{"formula": "Sr2AgCu2V3O12", "sg": "Fddd", "xc": "r²SCAN+U", "remark": "the magnetic order is undecided", "net magnetic moment μ [μ_B/atom]": 0.0}
{"formula": "(010)-oriented Ga3BN4 surface", "sg": "Cm", "xc": "DFT-r2SCAN", "specific surface energy [J/m2]": 1.4}
{"formula": "CaCuP", "sg": "P6_3/mmc", "xc": "DFT-r2SCAN", "average volume per atom [A^3/atom]": 18}
{"formula": "Co2AlB2", "sg": "Cmmm", "xc": "DFT-r2SCAN", "theoretical density [g cm⁻³]": 6.26, "energy above the convex hull of competing phases [meV atom⁻¹]": 68, "cohesive energy [eV per atom]": 5.33, "DOS(EF) [per eV per atom]": 0.36}
{"formula": "(001)-oriented RhGeTe surface", "sg": "Pbca", "xc": "DFT-r2SCAN", "specific surface energy [J/m2]": 0.7}
{"formula": "(111)-oriented Pb3Re3O11 surface", "sg": "Pn-3", "xc": "DFT-r2SCAN", "specific surface energy [J/m2]": 0.2}
{"formula": "Ba2MgTaO6", "sg": "Fm-3m", "xc": "r²SCAN, from the Fermi surface", "mean plasma energy ħω_p [eV]": 1.81}
{"formula": "HfZr2TiPt4", "sg": "Cm", "xc": "DFT-r2SCAN", "average volume per atom [A^3/atom]": 18}
{"formula": "orthorhombic perovskite barium zirconium sulfide", "xc": "strained cells' stresses (r²SCAN+rVV10)", "longitudinal modulus used as AMSET input [GPa]": 127}
{"formula": "Si12BC11", "sg": "P3m1", "xc": "DFT-r2SCAN", "average volume per atom [A^3/atom]": 11}
{"formula": "GeSi2O6", "sg": "P212121", "xc": "DFT-r2SCAN", "theoretical density [g cm⁻³]": 2.88, "energy above the convex hull of competing phases [meV atom⁻¹]": 32, "cohesive energy [eV per atom]": 5.95}
{"formula": "WSi2O6", "sg": "C2/c", "xc": "r²SCAN+U", "theoretical density [g cm⁻³]": 5.02}
{"formula": "PbSb2", "sg": "P4/nmm", "xc": "r²SCAN+rVV10", "ratio of the two largest principal plasma energies (smaller/larger)": 0.62, "solar-weighted absorptance of a planar surface [%]": 11, "visible light transmittance of a film 10 nm thick [%]": 20, "plasmonic figure of merit −ε′/ε″ at 633 nm": 2.73, "optical reflectivity at a wavelength of 633 nm [%]": 89, "difference in %R between polarizations (λ = 633 nm) [points]": 4}
{"formula": "AuSbTe3", "sg": "R3m", "xc": "r²SCAN+D4", "theoretical density [g cm⁻³]": 8.35, "energy above the convex hull of competing phases [meV atom⁻¹]": 66, "DOS(EF) [per eV per atom]": 0.60}
{"formula": "Mg5Sn3(CN2)2N6", "sg": "R-3m", "xc": "DFT-r2SCAN", "high-frequency dielectric constant ε∞ (r2SCAN)": 5.02}
{"formula": "Ru2ZrSi", "sg": "Fm-3m", "xc": "DFT-r2SCAN", "net magnetic moment μ [μ_B/atom]": 0.0}